DFT results

1. monoclinic Zn2Ta3O8 (C2/m, monoclinic): GGA-PBEsol formation energy -2.2 eV per atom
2. trigonal Ti2S3Te (P3m1, trigonal): HSE06+D3(BJ) formation energy -1.4 eV per atom
3. Ta2Re2Se5Te3 (P3m1): PET-OMat-S (machine-learned potential) (remark: doubtful: it includes the strain energy of another functional's geometry) formation energy -0.3 eV per atom
4. MgAgAlSe3 (Cm), Cm order with 57% unlike pairs: BEEF-vdW (remark: doubtful: it includes the strain energy of another functional's geometry) formation energy -0.8 eV per atom
5. hexagonal Ta4Pt3 (P6/mmm, hexagonal): HSE (remark: doubtful: it includes the strain energy of another functional's geometry) formation energy -0.6 eV per atom
6. rhombohedral Hg3Zn4Te7 (R3m, rhombohedral), 29% unlike-species pairs, R3m ordering: PET-OMat-S (machine-learned potential) formation energy -0.3 eV per atom
7. TaTi2S2Se4 (P3m1): r²SCAN-L (remark: doubtful: it includes the strain energy of another functional's geometry) formation energy -1.1 eV per atom
8. tetragonal Pb2TiO4 (I4/mmm, tetragonal): r²SCAN formation energy -2.1 eV per atom